SCAN+rVV10 predicts that ZnHgAs2P2 (R3m, #160) (1 + 1 superlattice) has a theoretical VBM–CBM gap of 0.00 eV.